metallic silver [Pnnm], temperature: 300, phases: crystal; DFT (r2SCAN); volume of the crystal at 300 K, by ab initio dynamics: 17.77 Å³ per atom